## NiCu2Al4 in No. 139, neutral antisite Ni on the Al sublattice, 28-atom cell
r2SCAN meta-GGA results
electronic DOS in a window of about ±0.4 eV centered on the Fermi energy: 0.311 states/eV per atom

## Fe7Al4Ge6 in No. 229, Al-site Hg, 1 in 8
r2SCAN meta-GGA results
remark: doubtful
electronic DOS in a window of about ±0.4 eV centered on the Fermi energy: 0.425 states/eV per atom
spin polarisation in the vicinity of the Fermi level: -52.04 %
total spin moment per cell: 19.62 μ_B
max. atomic spin moment m_s: 2.074 μ_B

## La2Pd5Zn2 in No. 123, neutral native Zn interstitial, 36-atom cell
r2SCAN meta-GGA results
electronic DOS in a window of about ±0.4 eV centered on the Fermi energy: 0.396 states/eV per atom

## ZrTaO4 in P-1, Ti substituting for Zr, 1 in 6
DFT (PBEsol) results
electronic DOS in a window of about ±0.4 eV centered on the Fermi energy: 0.399 states/eV per atom
spin polarisation in the vicinity of the Fermi level: 0.78 %
max. atomic spin moment m_s: 0.522 μ_B

## Zr8In2C3N3 in No. 164, neutral vacant C site (site 1 of 2), 48-atom cell
r2SCAN meta-GGA results
electronic DOS in a window of about ±0.4 eV centered on the Fermi energy: 0.313 states/eV per atom

## Pd3CuZn2 in No. 123
DFT-LDA results
electronic DOS in a window of about ±0.4 eV centered on the Fermi energy: 0.284 states/eV per atom

## Hf2Ge in No. 140
r²SCAN+SOC results
electronic DOS in a window of about ±0.4 eV centered on the Fermi energy: 0.376 states/eV per atom

## MnPd6Ni in P4/mmm, Cu substituting for Ni, 1 in 4
vdW-DF-cx results
electronic DOS in a window of about ±0.4 eV centered on the Fermi energy: 1.249 states/eV per atom
spin polarisation in the vicinity of the Fermi level: -16.06 %
max. atomic spin moment m_s: 3.856 μ_B

## Pt2Pd6AsP in No. 8
r2SCAN meta-GGA results
electronic DOS in a window of about ±0.4 eV centered on the Fermi energy: 0.466 states/eV per atom
mixing enthalpy with respect to C2/m PtPd3P and C2/m PtPd3As: 4.511 meV per atom

## Sc6O5 in No. 12
HSE06 hybrid DFT results
electronic DOS in a window of about ±0.4 eV centered on the Fermi energy: 0.396 states/eV per atom

## Ca2Cu4Si3P in P4mm
r²SCAN+D3(BJ) results
electronic DOS in a window of about ±0.4 eV centered on the Fermi energy: 0.241 states/eV per atom

## TiMoSi in No. 62
DFT-LDA results
electronic DOS in a window of about ±0.4 eV centered on the Fermi energy: 0.535 states/eV per atom

## TiCoSi in No. 11
DFT (PBEsol) results
electronic DOS in a window of about ±0.4 eV centered on the Fermi energy: 0.746 states/eV per atom
Voigt–Reuss–Hill shear modulus: 76.17 GPa
polycrystalline Young's modulus (Hill): 202.3 GPa
ν_VRH: 0.328
longitudinal wave speed c_L in a polycrystal: 7.093 km s⁻¹
transverse elastic wave velocity in the polycrystal: 3.591 km s⁻¹

## PdAu4Ag5 in No. 123, neutral antisite Pd on the Au sublattice (site 2 of 2), 40-atom cell
r²SCAN+SOC results
electronic DOS in a window of about ±0.4 eV centered on the Fermi energy: 0.306 states/eV per atom

## Y3Pd8Au in No. 8
MVS results
electronic DOS in a window of about ±0.4 eV centered on the Fermi energy: 0.458 states/eV per atom

## Ba2MgGa4Al3 in C222, Pb substituting for Ga (site 3 of 3), 1 in 12
r2SCAN meta-GGA results
electronic DOS in a window of about ±0.4 eV centered on the Fermi energy: 0.274 states/eV per atom

## ScHf3Zn8 in No. 156
rev-vdW-DF2 results
electronic DOS in a window of about ±0.4 eV centered on the Fermi energy: 0.880 states/eV per atom

## Ag2Cu3Al5 in No. 8
r2SCAN meta-GGA results
electronic DOS in a window of about ±0.4 eV centered on the Fermi energy: 0.216 states/eV per atom

## D022 vanadium trialuminide
DFT-LDA results
electronic DOS in a window of about ±0.4 eV centered on the Fermi energy: 0.305 states/eV per atom

## Ag3Cu4 in No. 146, Cu-site Li (site 1 of 2), 12.5% Li
HSE12s results
remark: doubtful: the k-mesh, or the interpolation on it, may be too coarse
electronic DOS in a window of about ±0.4 eV centered on the Fermi energy: 0.246 states/eV per atom

## V3Ni in No. 223, Ni-site Sb, 12.5% Sb
BLYP results
electronic DOS in a window of about ±0.4 eV centered on the Fermi energy: 1.294 states/eV per atom

## MnFe2Ni3 in No. 123
DFT (PBEsol) results
electronic DOS in a window of about ±0.4 eV centered on the Fermi energy: 1.055 states/eV per atom
spin polarisation in the vicinity of the Fermi level: 7.55 %
Voigt–Reuss–Hill shear modulus: 113.8 GPa
polycrystalline Young's modulus (Hill): 290.4 GPa
elastic constant C11: 412.4 GPa
elastic constant C12: 55.53 GPa

## Zr2NbRh in No. 123
r2SCAN meta-GGA results
electronic DOS in a window of about ±0.4 eV centered on the Fermi energy: 0.944 states/eV per atom

## 211 MAX phase vanadium aluminum carbide, vanadium-site Hf, 1 in 16
r2SCAN meta-GGA results
electronic DOS in a window of about ±0.4 eV centered on the Fermi energy: 0.524 states/eV per atom

## Ba3AgAu3In2 in Cm
r2SCAN meta-GGA results
electronic DOS in a window of about ±0.4 eV centered on the Fermi energy: 0.616 states/eV per atom
mixing enthalpy with respect to C2/m Ba3Au4In2 and C2/m Ba3Ag4In2: -2.295 meV per atom

## SrMoF6 in Fm-3m, neutral Mo vacancy, 32-atom cell
TM results
remark: doubtful: the average over energy may be far from the value at the Fermi level itself, and can even change the other way
electronic DOS in a window of about ±0.4 eV centered on the Fermi energy: 0.761 states/eV per atom

## La2Os4GaCu3C2 in I4mm
r2SCAN meta-GGA results
electronic DOS in a window of about ±0.4 eV centered on the Fermi energy: 0.567 states/eV per atom

## Hf3Zr3C4N2 in P-3m1
OFR2 results
electronic DOS in a window of about ±0.4 eV centered on the Fermi energy: 0.190 states/eV per atom

## A15 Ta3Au in No. 223, Au-site vanadium, 1 in 8
rMS-RPBEl results
electronic DOS in a window of about ±0.4 eV centered on the Fermi energy: 1.002 states/eV per atom

## Sc2IrCo in No. 123, Sc-site Ti, 1 in 16
r2SCAN meta-GGA results
remark: doubtful
electronic DOS in a window of about ±0.4 eV centered on the Fermi energy: 0.351 states/eV per atom
spin polarisation in the vicinity of the Fermi level: 16.53 %
total spin moment per cell: 3.219 μ_B
max. atomic spin moment m_s: 1.289 μ_B

## CaIn5O8 in F-43m, neutral O vacancy (next to 1 Ca and 3 In), 56-atom cell
r2SCAN meta-GGA results
electronic DOS in a window of about ±0.4 eV centered on the Fermi energy: 0.096 states/eV per atom

## AuCuAl in No. 40, Au-site In, 1 in 12
HSE06 hybrid DFT results
electronic DOS in a window of about ±0.4 eV centered on the Fermi energy: 0.203 states/eV per atom